NbMoSn4 (I4/mcm, no. 140) by SG4 => N(E) within ~0.4 eV of E_F 0.596 states/eV per atom